Simulation summary

1. Si in place of Hf at the 180° domain wall on (010) in polar orthorhombic (Pca21) Hf0.5Zr0.5O2, with the tetragonal pattern kept and the polar layers in register, cations ordered in planes that alternate along c, at -1% biaxial strain across the polar axis, charge 0, defect at (0, 0, 0) of the non-polar parent's cell, one defect per 53 Å² of wall, wall moving with oxygen staying in its cation tetrahedron: r2SCAN on r2SCAN+rVV10 geometries (remark: not checked against measurements; the wall slides freely from some places; an upper bound) highest overall climb for the wall to pass the defect (easier direction) 1.042 eV, highest overall climb for the wall to pass the defect (harder direction) 1.042 eV
2. substitutional silicon at the Hf site in the 180° polarization domain wall lying on (010) in Pca2_1 HfO₂, with the tetragonal pattern kept and the polar layers in register, at -2% biaxial strain across the polar axis, charge 0, defect at (0, 0, 0) of the non-polar parent's cell, one defect per 52 Å² of wall, wall moving with oxygen staying in its cation tetrahedron: LDA on r2SCAN+rVV10 geometries (remark: not checked against measurements; the wall slides freely from some places; a well on the path isn't counted) highest overall climb for the wall to pass the defect (easier direction) 0.785 eV, highest overall climb for the wall to pass the defect (harder direction) 0.787 eV
3. Mg_Zn–V_O complex at the 180° (213̄0) domain wall in wurtzite ZnO, an IDB* with a kink every 2½ cells, whose step moves those kinks, charge 0, defect at (0.333, 0.667, 0) and (-0.333, 0.333, 0) of the non-polar parent's cell, one defect per 89 Å² of wall: r2SCAN on r2SCAN+rVV10 geometries (remark: not checked against measurements) highest overall climb for the wall to pass the defect (easier direction) 0.657 eV, highest overall climb for the wall to pass the defect (harder direction) 0.657 eV, barrier for the same area of wall without the defect 0.486 eV